According to r²SCAN, Hf10Sn7 in P-31m has an electrons per atom (filled shells, Hf 5d) of 3.1, a band centre from the Fermi level (filled shells, Hf 5d) of -1.86 eV, an electrons per atom (filled shells, Sn 5s) of 1.3, a band centre from the Fermi level (filled shells, Sn 5s) of -8.06 eV, an electrons per atom (filled shells, Sn 5p) of 3.0 and a band centre from the Fermi level (filled shells, Sn 5p) of -2.96 eV.

At the r²SCAN level, InNi2Tm2 in Cmmm, No. 65 shows an electrons per atom (filled shells, Tm 5d) of 2.2, a band centre from the Fermi level (filled shells, Tm 5d) of -2.40 eV, an electrons per atom (filled shells, Ni 3d) of 8.9, a band centre from the Fermi level (filled shells, Ni 3d) of -1.97 eV, an electrons per atom (filled shells, In 5s) of 1.2 and a band centre from the Fermi level (filled shells, In 5s) of -5.82 eV.

According to r²SCAN, AlZn3Zr2 in Pmm2, No. 25 has an electrons per atom (filled shells, Zr 4d) of 3.5, a band centre from the Fermi level (filled shells, Zr 4d) of -1.77 eV, an electrons per atom (filled shells, Zn 3d) of 9.9, a band centre from the Fermi level (filled shells, Zn 3d) of -7.29 eV, an electrons per atom (filled shells, Al 3p) of 2.8 and a band centre from the Fermi level (filled shells, Al 3p) of -2.72 eV.

At the r²SCAN level, La5IrSn2 in Pbam shows an electrons per atom (filled shells, Sn 5s) of 1.4, a band centre from the Fermi level (filled shells, Sn 5s) of -6.96 eV, an electrons per atom (filled shells, Sn 5p) of 3.0 and a band centre from the Fermi level (filled shells, Sn 5p) of -1.57 eV.

According to r²SCAN, MgScNb2N4 in P2/m has an electrons per atom (filled shells, Sc 3d) of 1.6, a band centre from the Fermi level (filled shells, Sc 3d) of -4.30 eV, an electrons per atom (filled shells, Nb 4d) of 3.3, a band centre from the Fermi level (filled shells, Nb 4d) of -4.31 eV, an electrons per atom (filled shells, N 2p) of 4.3 and a band centre from the Fermi level (filled shells, N 2p) of -4.88 eV.

At the r²SCAN+rVV10 level, C8H7CdFO6 in P-1, No. 2 shows an electrons per atom (filled shells, O 2p) of 4.9, a band centre from the valence band top (filled shells, O 2p) of -3.45 eV, an electrons per atom (filled shells, F 2p) of 5.3 and a band centre from the valence band top (filled shells, F 2p) of -5.36 eV.

According to r²SCAN, Ga12PtSc4 in Im-3m, No. 229 has an electrons per atom (filled shells, Sc 3d) of 2.0, a band centre from the Fermi level (filled shells, Sc 3d) of -2.26 eV, an electrons per atom (filled shells, Pt 5d) of 8.9, a band centre from the Fermi level (filled shells, Pt 5d) of -4.47 eV, an electrons per atom (filled shells, Ga 4s) of 1.1 and a band centre from the Fermi level (filled shells, Ga 4s) of -6.74 eV.

According to r²SCAN, RuZr2 in P4/mmm, No. 123 has an electrons per atom (filled shells, Zr 4d) of 3.0, a band centre from the Fermi level (filled shells, Zr 4d) of -1.93 eV, an electrons per atom (filled shells, Ru 4d) of 7.4 and a band centre from the Fermi level (filled shells, Ru 4d) of -2.64 eV.

At the r²SCAN level, MgAg7In4 in P-1 shows an electrons per atom (filled shells, Ag 4d) of 9.8, a band centre from the Fermi level (filled shells, Ag 4d) of -5.17 eV, an electrons per atom (filled shells, In 5s) of 1.2, a band centre from the Fermi level (filled shells, In 5s) of -6.15 eV, an electrons per atom (filled shells, In 5p) of 2.6 and a band centre from the Fermi level (filled shells, In 5p) of -3.28 eV.

According to r²SCAN, CaIr2 in P63/mmc, No. 194 has an electrons per atom (filled shells, Ir 5d) of 8.1 and a band centre from the Fermi level (filled shells, Ir 5d) of -2.86 eV.

At the r²SCAN level, BaBiF7 in Pa-3, No. 205 shows an electrons per atom (filled shells, F 2p) of 5.6 and a band centre from the valence band top (filled shells, F 2p) of -1.38 eV.

At the r²SCAN+U level, CuCoV2O7 in P1 shows an electrons per atom (filled shells, Cu 3d) of 9.2, a band centre from the valence band top (filled shells, Cu 3d) of -2.04 eV, an electrons per atom (filled shells, Co 3d) of 7.1, a band centre from the valence band top (filled shells, Co 3d) of -2.53 eV, an electrons per atom (filled shells, V 3d) of 2.9 and a band centre from the valence band top (filled shells, V 3d) of -4.20 eV.